bare Ru(0001), reaction [C5H14NSi]* + NiCp2 → C5H5* + [C5H14NSi]Ni(C5H5)* (NiCp2 = bis(cyclopentadienyl)nickel) at a full inhibitor layer of (dimethylamino)trimethylsilane (bound by SiMe3(NMe2) → SiC5H14N* + ½ H2; 1.9 per nm²), 1.57 nm² cell, gas at 10 Pa by transition-state theory on optB88-vdW//r2SCAN+rVV10 (remark: not checked against measurements; from a constrained structure, not a true saddle; the final products' energy is unknown; with estimated vibrations) → base-10 logarithm of the per-site net rate in s⁻¹ at 150 °C, assuming no competing reactions -31.7, base-10 logarithm of the per-site net rate in s⁻¹ at 250 °C, assuming no competing reactions -26.1, base-10 logarithm of the per-site net rate in s⁻¹ at 350 °C, assuming no competing reactions -22.3
bare Mo(110) slab, reaction [C6H5N]H* + Si(NCO)4 → [C6H5N]Si(NCO)3* + HNCO at a full inhibitor layer of aniline (bound by aniline → C6H6N* + ½ H2; 2.6 per nm²), supercell area 1.54 nm², p_gas = 10 Pa by transition-state theory on optB88-vdW//r2SCAN+rVV10 (remark: not checked against measurements; a higher saddle may lie on the way; no saddle was found; the products lie above the transition state; with estimated vibrations) → base-10 logarithm of the per-site net rate in s⁻¹ at 150 °C, assuming no competing reactions -6.9, base-10 logarithm of the per-site net rate in s⁻¹ at 250 °C, assuming no competing reactions -6.8, base-10 logarithm of the per-site net rate in s⁻¹ at 350 °C, assuming no competing reactions -6.7
Si(100)-(2×1), with one H on each dimer atom, carrying the product of Mo(PhEt)2 → Mo(PhEt)* + PhEt (with further changes of bonds), reaction MoH2(PhEt)* + H2 → MoH2(H2)* + PhEt, 1.18 nm² supercell by HSE06-D3(BJ)//r2SCAN+rVV10 (remark: not checked against measurements; the precursor's own reaction is doubtful) → reaction energy from the separated reactants to the separated products, with the surface annealed 2.53 eV
adsorbate-free amorphous HfO₂, tricarbonyl(2,3-dimethylbutadiene)ruthenium adsorbed, 1.19 nm² supercell by r2SCAN+rVV10 (remark: one patch of a glass that a learned potential made) → non-dissociative adsorption energy (negative if bound) -1.36 eV
a-SiO₂ (4.1 OH/nm²), reaction O-[C3H9Si]* + Co(iPr-amd)2 → O-Co(iPr-amd)* + [C3H9Si]iPr-amd (Co(iPr-amd)2 = bis(N,N'-diisopropylacetamidinato)cobalt) at a full inhibitor layer of (dimethylamino)trimethylsilane (bound by SiMe3(NMe2) + H* → SiC3H9* + C2H7N; 2.8 per nm²), 1.45 nm² supercell by HSE06-D3(BJ)//r2SCAN+rVV10 (remark: not checked against measurements; a higher saddle may lie on the way; from a constrained structure, not a true saddle; one patch of a glass that a learned potential made; the slab has a lower form) → transition-state energy relative to the separated reactants 2.22 eV, activation barrier from the adsorbed state 3.08 eV
bare TiN(100), reaction MoCl5 → MoCl4* + Cl* at a full inhibitor layer of 1,3-diisopropylimidazol-2-ylidene (bound by IiPr → C9H15N2* + ½ H2; 1.7 per nm²), 1.78 nm² cell, gas at 10 Pa by transition-state theory on r2SCAN+rVV10 (remark: not checked against measurements; its electronic state is in doubt; no saddle was found; the product can fall back, so it assumes a further step that takes 1 s; the products lie above the transition state; with estimated vibrations) → base-10 logarithm of the per-site net rate in s⁻¹ at 250 °C, assuming no competing reactions -8.0, base-10 logarithm of the per-site net rate in s⁻¹ at 400 °C, assuming no competing reactions -6.2, base-10 logarithm of the per-site net rate in s⁻¹ at 550 °C, assuming no competing reactions -5.1
bare Cu(111) slab, SiH3(NSi2H6) adsorbed on a full inhibitor layer of aniline (bound by aniline → C6H6N* + ½ H2; 5.4 per nm²), less one molecule per cell,, 1.48 nm² supercell by r2SCAN+rVV10 (remark: not checked against measurements) → non-dissociative adsorption energy (negative if bound) -0.33 eV
bare Ir(111) slab, reaction RuCp2 → Ru(C5H5)* + C5H5* (RuCp2 = bis(cyclopentadienyl)ruthenium), 1.02 nm² supercell by RPBE//r2SCAN+rVV10 (remark: not checked against measurements) → E(adsorbed products) − E(separated reactants) -0.31 eV
bare W(110) slab, reaction MoCl5 → MoCl4* + Cl* at a full inhibitor layer of pinacolborane (bound by HBpin → BC6H12O2* + ½ H2; 2.7 per nm²), less one molecule per cell,, supercell area 1.48 nm², p_gas = 10 Pa by transition-state theory on rev-vdW-DF2//r2SCAN+rVV10 (remark: not checked against measurements; from a constrained structure, not a true saddle; other bonds change too; with estimated vibrations) → log10 of the rate constant of the reverse reaction in s⁻¹ at 400 °C 1.0
bare TaN(100), cubic phase, distorted, pentakis(dimethylamido)tantalum adsorbed on a full inhibitor layer of acetic acid (bound by AcOH → C2H3O2* + ½ H2; 5.2 per nm²), less one molecule per cell,, 1.54 nm² supercell by rev-vdW-DF2//r2SCAN+rVV10 (remark: not checked against measurements; its electronic state is in doubt; the ideal slab's distortion is peculiar to this cell) → non-dissociative adsorption energy (negative if bound) -0.92 eV
amorphous WO₃, OH coverage 4.1 nm⁻² (native WOx model), reaction C4H10O3P* + H* → BuPO3H2 at a full inhibitor layer of butylphosphonic acid (bound by BuPO3H2 + OH* → PC4H10O3* + H2O; 1.4 per nm²), 1.46 nm² supercell by transition-state theory on rev-vdW-DF2//r2SCAN+rVV10 (remark: r2SCAN+rVV10 missed its lab check on layers' densities and losses; one patch of a glass that a learned potential made; the reference surface relaxed to a lower form) → Arrhenius activation energy for the forward reaction (250 °C) 0.07 eV, log10 of the forward rate constant in s⁻¹ at 250 °C 12.2, Ea for desorption of the gaseous product (Arrhenius, 250 °C) 2.20 eV, log10 k in s⁻¹ for the product desorption step at 250 °C 0.0
bare Co(0001) slab, bis(tert-butylimido)bis(dimethylamido)molybdenum adsorbed, 1.47 nm² supercell by transition-state theory on rev-vdW-DF2//r2SCAN+rVV10 (remark: this method missed its lab check on desorption) → Arrhenius activation energy of molecular desorption at 250 °C 2.15 eV, lg(k_des/s⁻¹), molecular desorption, T = 150 °C -2.5, lg(k_des/s⁻¹), molecular desorption, T = 250 °C 2.5, lg(k_des/s⁻¹), molecular desorption, T = 350 °C 5.8, lg(k_des/s⁻¹), molecular desorption, T = 450 °C 8.1
Cu₂O(100) slab with 5.6 bridge-bonded OH per nm² (native Cu oxide model), reaction butanal → butanal* (bound by its C and its O, with one of the surface's OH pulled off it and onto the C), 1.43 nm² supercell by r2SCAN+rVV10 (remark: not checked against measurements) → E(adsorbed products) − E(separated reactants) -0.97 eV
hydrogen-passivated Si₀.₅Ge₀.₅(100)-(2×1) surface with a single H on every dimer atom, reaction Ge-H* + HfCp(NMe2)3 → Ge-Hf(C5H5)(NMe2)2* + HNMe2 (HfCp(NMe2)3 = (cyclopentadienyl)tris(dimethylamido)hafnium), 1.22 nm² supercell by HSE06-D3(BJ)//r2SCAN+rVV10 (remark: r2SCAN+rVV10 missed its lab check on barriers; one random arrangement of the alloy) → activation barrier from the adsorbed state 0.30 eV, transition-state energy relative to the separated reactants -0.53 eV
a-Al₂O₃ (7.2 OH/nm²), reaction O-H* + AlMe2(OiPr) → O-AlMe2* + iPrOH (AlMe2(OiPr) = isopropoxodimethylaluminium) at a full inhibitor layer of (dimethylamino)trimethylsilane (bound by SiMe3(NMe2) + H* → SiC3H9* + C2H7N; 2.7 per nm²), supercell area 1.11 nm², p_gas = 10 Pa by transition-state theory on optB88-vdW//r2SCAN+rVV10 (remark: not checked against measurements; one patch of a glass that a learned potential made; the slab has a lower form; the top may be a constrained point on the way into the layer; with estimated vibrations) → log10 k_fwd (k_fwd in s⁻¹, adsorbed reactant) at 250 °C 3.2, log10 of the rate constant of the reverse reaction in s⁻¹ at 250 °C 3.2, log10 of the reaction probability per surface collision at 250 °C -5.7
CoSi₂(111) terminating in a Si-Co-Si sandwich layer, without adsorbates, reaction Hf(NMe2)4 → C8H23HfN4* + H* (by C-H scission; Hf(NMe2)4 = tetrakis(dimethylamido)hafnium) at a full inhibitor layer of butanethiol (bound by BuSH → C4H9S* + H*; 3.6 per nm²), less one molecule per cell,, 1.10 nm² supercell by rev-vdW-DF2//r2SCAN+rVV10 (remark: not checked against measurements; other bonds change too) → E(adsorbed products) − E(separated reactants) -0.11 eV